{"formula": "WRu3CoSi5", "sg": "P4mm", "case": "-1.2% biaxial strain in the (001) plane", "xc": "mBEEF", "density of states within about 0.2 eV of the Fermi energy [states/eV per atom]": 0.449}
{"formula": "ZrHfCu", "sg": "I4mm", "xc": "WC", "density of states within about 0.2 eV of the Fermi energy [states/eV per atom]": 0.561, "mean magnitude of the group velocity on the Fermi surface [10⁵ m/s]": 3.857}
{"formula": "Pt3Al", "sg": "Pm-3m", "case": "+2% biaxial strain in the (111) plane", "xc": "HSEsol", "density of states within about 0.2 eV of the Fermi energy [states/eV per atom]": 0.492, "mean magnitude of the group velocity on the Fermi surface [10⁵ m/s]": 5.422}
{"formula": "tungsten", "sg": "Fm-3m", "xc": "vdW-DF-cx", "density of states within about 0.2 eV of the Fermi energy [states/eV per atom]": 1.303, "mean magnitude of the group velocity on the Fermi surface [10⁵ m/s]": 4.720}
{"formula": "Sr2Ni2Al", "sg": "Immm", "xc": "BEEF-vdW", "density of states within about 0.2 eV of the Fermi energy [states/eV per atom]": 0.557}
{"formula": "Ir2NiCu2Al5", "sg": "Cm", "xc": "LDA", "density of states within about 0.2 eV of the Fermi energy [states/eV per atom]": 0.403}
{"formula": "Hf2CrMn", "sg": "Fm-3m", "xc": "WC", "density of states within about 0.2 eV of the Fermi energy [states/eV per atom]": 1.101, "mean magnitude of the group velocity on the Fermi surface [10⁵ m/s]": 3.241, "spin polarization near the Fermi level [%]": -75.11, "largest atomic spin magnetic moment [Bohr magnetons]": 1.855}
{"formula": "NiCu3Ru5", "sg": "Imm2", "xc": "r2SCAN", "density of states within about 0.2 eV of the Fermi energy [states/eV per atom]": 0.933}
{"formula": "Ti8Pt", "sg": "I4/mmm", "case": "on the lattice of Hf8Pt", "xc": "PBEsol", "density of states within about 0.2 eV of the Fermi energy [states/eV per atom]": 2.219}
{"formula": "BaZnCd6", "sg": "P4/mmm", "case": "-1% biaxial strain in the (110) plane", "xc": "LDA", "density of states within about 0.2 eV of the Fermi energy [states/eV per atom]": 0.446, "E_strained − E_unstrained [meV atom⁻¹]": 1.161, "average in-plane normal stress (+ tensile, − compressive) [GPa]": -0.826}
{"formula": "LaRu2Si", "sg": "Cmcm", "xc": "vdW-DF-cx", "density of states within about 0.2 eV of the Fermi energy [states/eV per atom]": 0.638}
{"formula": "CoPtNi6", "sg": "P-6m2", "xc": "r2SCAN", "density of states within about 0.2 eV of the Fermi energy [states/eV per atom]": 1.423, "spin polarization near the Fermi level [%]": -79.04, "modulus of rigidity (Hill average) [GPa]": 56.82, "Young's modulus (Voigt–Reuss–Hill average) [GPa]": 156.9, "elastic stiffness c11 [GPa]": 296.3, "elastic stiffness c12 [GPa]": 218.1}
{"formula": "BaPdCuGa", "sg": "R3m", "xc": "TPSS", "density of states within about 0.2 eV of the Fermi energy [states/eV per atom]": 0.649}
{"formula": "Pt4Rh", "sg": "I4/m", "case": "on the lattice of Co4Rh", "xc": "r2SCAN", "density of states within about 0.2 eV of the Fermi energy [states/eV per atom]": 1.225}
{"formula": "Co4Ag3Al", "sg": "Cm", "xc": "PBEsol", "density of states within about 0.2 eV of the Fermi energy [states/eV per atom]": 0.973, "spin polarization near the Fermi level [%]": -62.62, "largest atomic spin magnetic moment [Bohr magnetons]": 1.615}
{"formula": "CaAg6Ge2", "sg": "P4/mmm", "case": "on the lattice of CaAg6Sn2", "xc": "r²SCAN+SOC", "density of states within about 0.2 eV of the Fermi energy [states/eV per atom]": 0.272}
{"formula": "alpha-titanium", "case": "+4.5% shear strain between [0001] and [11-20]", "xc": "rSCAN", "remark": "doubtful: the average over energy may be far from the value at the Fermi level itself, and can even change the other way", "density of states within about 0.2 eV of the Fermi energy [states/eV per atom]": 0.982}
{"formula": "MnRh5", "sg": "Cmmm", "xc": "r2SCAN", "density of states within about 0.2 eV of the Fermi energy [states/eV per atom]": 1.095, "spin polarization near the Fermi level [%]": 24.85, "largest atomic spin magnetic moment [Bohr magnetons]": 3.706}
{"formula": "CoPtPd2Si5", "sg": "P3m1", "case": "-1.5% uniaxial strain along [0001]", "xc": "HSE06", "density of states within about 0.2 eV of the Fermi energy [states/eV per atom]": 0.283, "E_strained − E_unstrained [meV atom⁻¹]": 1.278, "uniaxial stress (+ tensile, − compressive) [GPa]": -1.772}
{"formula": "Fe2Co3PtNi2", "sg": "Cmmm", "xc": "r2SCAN", "density of states within about 0.2 eV of the Fermi energy [states/eV per atom]": 0.566, "spin polarization near the Fermi level [%]": -49.51, "largest atomic spin magnetic moment [Bohr magnetons]": 3.120, "local orbital moment on the most magnetic species [Bohr magnetons]": 0.059}
{"formula": "Nb2V3Fe", "sg": "R-3m", "case": "+1.6% biaxial strain in the (0001) plane", "xc": "PBEsol", "density of states within about 0.2 eV of the Fermi energy [states/eV per atom]": 0.926, "E_strained − E_unstrained [meV atom⁻¹]": 5.599, "average in-plane normal stress (+ tensile, − compressive) [GPa]": 4.023}
{"formula": "SrAgO2", "sg": "P4/mmm", "xc": "PBEsol", "density of states within about 0.2 eV of the Fermi energy [states/eV per atom]": 0.155, "mean magnitude of the group velocity on the Fermi surface [10⁵ m/s]": 8.241, "modulus of rigidity (Hill average) [GPa]": 53.23, "Young's modulus (Voigt–Reuss–Hill average) [GPa]": 136.8, "elastic stiffness c11 [GPa]": 280.9, "elastic stiffness c12 [GPa]": 115.5}
{"formula": "CaO4", "sg": "C2/c", "xc": "LAK", "density of states within about 0.2 eV of the Fermi energy [states/eV per atom]": 0.808}
{"formula": "NiCo6Al", "sg": "P4/mmm", "xc": "WC", "density of states within about 0.2 eV of the Fermi energy [states/eV per atom]": 1.410, "spin polarization near the Fermi level [%]": -69.87, "largest atomic spin magnetic moment [Bohr magnetons]": 1.736}